AuBO2 (No. 9), in the AgBO2 lattice; PBEsol (remark: doubtful); average ε_∞ 4.838; orientationally averaged refractive index in the long-wavelength limit 2.200
zinc-blende aluminum phosphide; LDA; average ε_∞ 8.327; orientationally averaged refractive index in the long-wavelength limit 2.886; birefringence (n_e − n_o) 0.000; vs experiment: electronic permittivity 7.54, refractive index 3 (zincblende, 298 K)
Rb2K3AuO2Te (Pmm2); r2SCAN+D4; average ε_∞ 3.175; orientationally averaged refractive index in the long-wavelength limit 1.782
InGaAlP3 (No. 156); PBEsol (remark: doubtful); average ε_∞ 10.02; lattice thermal conductivity at 300 K, averaged over x, y and z 31.70 W/mK; lattice thermal conductivity perpendicular to the c axis at 300 K 36.08 W/mK; lattice thermal conductivity in the c direction at 300 K 22.95 W/mK; Tr(κ_L)/3 at 300 K with zero isotopic mass variance 32.24 W/mK; orientationally averaged refractive index in the long-wavelength limit 3.166
Ba2SrSO6 (No. 225), under 4.5 GPa; LDA; average ε_∞ 4.184; orientationally averaged refractive index in the long-wavelength limit 2.045; birefringence (n_e − n_o) 0.000
Cs2GeF2Cl4 (I4/mmm); r2SCAN+D3(BJ)-ATM; average ε_∞ 2.446; orientationally averaged refractive index in the long-wavelength limit 1.564; birefringence (n_e − n_o) -0.058
ordered Hg0.2Zn0.8Te (No. 82); PBEsol (remark: doubtful); average ε_∞ 10.20; orientationally averaged refractive index in the long-wavelength limit 3.193
CsVOBrCl3 (No. 1), +1% (100) biaxial strain; r2SCAN+D3(BJ) (remark: doubtful); average ε_∞ 3.228; orientationally averaged refractive index in the long-wavelength limit 1.797
Rb2AgCl7 (No. 139); PBEsol (remark: doubtful); average ε_∞ 6.350; orientationally averaged refractive index in the long-wavelength limit 2.520
LuSeF (No. 129); PBEsol (remark: doubtful); average ε_∞ 7.325; orientationally averaged refractive index in the long-wavelength limit 2.707
ScAsO4 (I41/a); PBEsol; average ε_∞ 4.694; orientationally averaged refractive index in the long-wavelength limit 2.167; birefringence (n_e − n_o) -0.071
Zn6S2Te3Se (No. 1); r²SCAN; average ε_∞ 6.931; orientationally averaged refractive index in the long-wavelength limit 2.633
calcium titanate (No. 148); LDA; average ε_∞ 4.789; orientationally averaged refractive index in the long-wavelength limit 2.188; birefringence (n_e − n_o) -0.252; vs experiment: CaTiO3 (Pnma): electronic permittivity 6 (square of refractive index); CaTiO3 (perovskite, orthorhombic, Pnma): refractive index 2.3 (single crystal, at 589 nm, mean refractive index), size of the birefringence 0.002 (single crystal, at 589 nm)
B3As2Sb (No. 44), +2.4% (010) biaxial strain; PBEsol (remark: doubtful); average ε_∞ 10.86; lattice thermal conductivity at 300 K, averaged over x, y and z 221.6 W/mK; Tr(κ_L)/3 at 300 K with zero isotopic mass variance 267.9 W/mK; orientationally averaged refractive index in the long-wavelength limit 3.296
Zr3SiO8 (No. 121); PBEsol; average ε_∞ 5.046; orientationally averaged refractive index in the long-wavelength limit 2.246; birefringence (n_e − n_o) -0.075
Ag2ZnCl4 (No. 121); LDA; average ε_∞ 3.470; orientationally averaged refractive index in the long-wavelength limit 1.863; birefringence (n_e − n_o) -0.018
Mg3Cd2HgSe6 (No. 156); PBEsol (remark: doubtful: two programs disagree under PBEsol); average ε_∞ 7.258; orientationally averaged refractive index in the long-wavelength limit 2.694
HfV2O7 (Pa-3); r2SCAN+D3(BJ)-ATM; average ε_∞ 3.772; orientationally averaged refractive index in the long-wavelength limit 1.942; birefringence (n_e − n_o) 0.000
Al4ZrSiO10 (No. 38); PBEsol; average ε_∞ 3.454; orientationally averaged refractive index in the long-wavelength limit 1.859
tricalcium tungstate (No. 12), ε_[100] = +3%, uniaxial; r²SCAN; average ε_∞ 4.013; orientationally averaged refractive index in the long-wavelength limit 2.003
FrRb2TaO4 (No. 121); r²SCAN; average ε_∞ 2.716; orientationally averaged refractive index in the long-wavelength limit 1.648; birefringence (n_e − n_o) -0.003
Zn3Zr2TiN6 (No. 157); r²SCAN; average ε_∞ 8.605; orientationally averaged refractive index in the long-wavelength limit 2.933; birefringence (n_e − n_o) -0.353
Ca3In2O6 (No. 139), under 6 GPa; LDA; average ε_∞ 4.286; orientationally averaged refractive index in the long-wavelength limit 2.070; birefringence (n_e − n_o) -0.050
Ti2Pt2GePb (No. 160); EV93 (remark: doubtful); average ε_∞ 21.57; orientationally averaged refractive index in the long-wavelength limit 4.644
Ag2GaBTeSe3 (P1); PBEsol (remark: doubtful); average ε_∞ 10.57; orientationally averaged refractive index in the long-wavelength limit 3.251
LiAg3TiSe3S (No. 160); PBEsol; average ε_∞ 6.722; orientationally averaged refractive index in the long-wavelength limit 2.593
NaLiSrBr4 (No. 8); r2SCAN+D3(BJ)-ATM; average ε_∞ 2.779; orientationally averaged refractive index in the long-wavelength limit 1.667
SrAgAsO4 (Cmcm); r²SCAN; average ε_∞ 3.405; orientationally averaged refractive index in the long-wavelength limit 1.845
Ca4H6BrCl (C2/m); LDA; average ε_∞ 5.204; orientationally averaged refractive index in the long-wavelength limit 2.281
KNaC2N2 (No. 26); PBEsol; average ε_∞ 1.651; orientationally averaged refractive index in the long-wavelength limit 1.285; vs experiment: KNaC2N2 (phase not stated): refractive index 1.465 (at 589 nm)
BaZnTe2O7 (No. 40), under 2.5 GPa; r2SCAN+D3(BJ)-ATM; average ε_∞ 4.029; orientationally averaged refractive index in the long-wavelength limit 2.007
PbCd5Te6 (R3); PBEsol (remark: doubtful); average ε_∞ 8.876; orientationally averaged refractive index in the long-wavelength limit 2.979